Calculated properties

* PdInGa (Pnma, orthorhombic): DFT (r2SCAN) magnitude of the In quadrupole coupling constant 82.7 MHz, highest NQR transition frequency for In 13.2 MHz, Ga-site Vzz -2.02 ×10²¹ V/m², EFG asymmetry parameter η at the Ga site 0.29, magnitude of the Ga quadrupole coupling constant 8.35 MHz, highest NQR transition frequency for Ga 4.23 MHz
* K₂AuAlCl₆ (C2, monoclinic): r2SCAN+rVV10 magnitude of the Al quadrupole coupling constant 1.09 MHz, highest NQR transition frequency for Al 0.305 MHz
* LaYCo₂Ga₂ (P3̄m1, trigonal): DFT (r2SCAN) magnitude of the Ga quadrupole coupling constant 51.2 MHz, highest NQR transition frequency for Ga 26.0 MHz
* CsCu₄S₃ (P4/mmm, tetragonal): DFT (r2SCAN) magnitude of the Cu quadrupole coupling constant 23.5 MHz, highest NQR transition frequency for Cu 12.1 MHz
* Cs₃LaSb₂O₆ (P3̄m1, trigonal): DFT (r2SCAN) magnitude of the Sb quadrupole coupling constant 383 MHz, highest NQR transition frequency for Sb 115 MHz, O-site Vzz 7.78 ×10²¹ V/m², EFG asymmetry parameter η at the O site 0.05, magnitude of the O quadrupole coupling constant 4.82 MHz, highest NQR transition frequency for O 1.44 MHz
* LaCu₂Sn₂ (I4/mmm, tetragonal): DFT (r2SCAN) magnitude of the Cu quadrupole coupling constant 8.02 MHz, highest NQR transition frequency for Cu 4.01 MHz, Sn-site Vzz 12.0 ×10²¹ V/m², EFG asymmetry parameter η at the Sn site 0.00
* Ti₂Fe₂Ru₂GaAl (P4̄m2, tetragonal): DFT (r2SCAN) magnitude of the Al quadrupole coupling constant 0.586 MHz, highest NQR transition frequency for Al 0.156 MHz
* Y₆Ge₂SbTe₃ (C2/m, monoclinic): r2SCAN+rVV10 magnitude of the Sb quadrupole coupling constant 21.9 MHz, highest NQR transition frequency for Sb 6.23 MHz
* BaZnInBi₂ (C2/m, monoclinic): r2SCAN+rVV10 magnitude of the Zn quadrupole coupling constant 6.92 MHz, highest NQR transition frequency for Zn 1.94 MHz, In-site Vzz 6.10 ×10²¹ V/m², EFG asymmetry parameter η at the In site 0.26, magnitude of the In quadrupole coupling constant 114 MHz, highest NQR transition frequency for In 18.9 MHz
* Sc₂Ni₂Pt (P4/mbm, tetragonal): DFT (r2SCAN) magnitude of the Ni quadrupole coupling constant 25.5 MHz, highest NQR transition frequency for Ni 13.2 MHz
* BaMg2PtZn (I4mm): DFT (r2SCAN) magnitude of the Mg quadrupole coupling constant 5.17 MHz, highest NQR transition frequency for Mg 1.47 MHz, Zn-site Vzz -6.10 ×10²¹ V/m², EFG asymmetry parameter η at the Zn site 0.00, magnitude of the Zn quadrupole coupling constant 18.0 MHz, highest NQR transition frequency for Zn 5.40 MHz
* ScHfInGa (P4mm, tetragonal): DFT (r2SCAN) magnitude of the Hf quadrupole coupling constant 908 MHz, highest NQR transition frequency for Hf 195 MHz, In-site Vzz -12.8 ×10²¹ V/m², EFG asymmetry parameter η at the In site 0.00, magnitude of the In quadrupole coupling constant 240 MHz, highest NQR transition frequency for In 39.9 MHz